Computed values

Q: What does TPSSh give for half-Heusler ScPtSb (F4̄3m, #216) (-3% biaxial strain parallel to (110))?
A: The computed minimum direct band gap is 1.310 eV.

Q: What does PBEsol give for HfMn₄Zn intermetallic (F4̄3m, #216)?
A: The volume per atom is 12.5 Å3/atom.

Task: estimate the rVV10 result for Hg₂AsI₂ (P1̄, #2) (at p = 2 GPa) (remark: without LO-TO splitting).
Answer: highest-frequency Γ mode without LO–TO splitting 232 cm⁻¹

Task: estimate the HSE06 result for In₂Al₂PSb₃ (P3m1, #156) (at the lattice parameters of In₂Al₂PAs₃).
Answer: mean density of states in a window of roughly ±0.2 eV centred on E_F 0.050 states/eV per atom

Task: estimate the HSE06 result for MgScPdZn (Imm2).
Answer: computed band gap E_g 0.00 eV

Q: What does PBEsol give for YAu₂Tl intermetallic (Fm3̄m, #225)?
A: The K_0 is 94 GPa.

Q: What does LDA+U give for the calcium zinc oxide CaZnO₂ (R3̄m, #166) (at the lattice parameters of SrZnO₂)?
A: The computed band gap E_g is 2.06 eV.

Q: What does MACE-MPA-0+D3(BJ) (machine-learned potential) give for Zn₂SiGePAs₃ (P1, #1)?
A: The volume per atom is 21.3 Å3/atom.